DFT results

compound  symmetry  case  functional  remark  isotropic ⁶⁷Zn hyperfine coupling a [MHz]  axial ⁶⁷Zn hyperfine coupling b (A∥ = a + 2b) [MHz]
wurtzite zinc oxide  P63mc, no. 186  missing zinc atom next to a magnesium atom occupying a zinc lattice site (VZn–MgZn), charge 0, spin 1, about C1 symmetry, nucleus: Zn with 4 O at 1.93 to 2.01 Å, 2.01 Å from the atom with the most spin  HSE06  the isotropic part lacks core polarization  -9.09  1.10
IGZO  P2/m, no. 10  missing indium atom next to a tin atom occupying an indium lattice site (VIn–SnIn), Ga and Zn ordered in rows, charge -1, spin 1/2, on the In site with 6 O at a mean 2.19 Å and the In site with 6 O at a mean 2.19 Å, about C1 symmetry, nucleus: Zn with 5 O at 1.97 to 2.20 Å, 2.02 Å from the atom with the most spin  HSE06  the isotropic part lacks core polarization  -17.5  1.92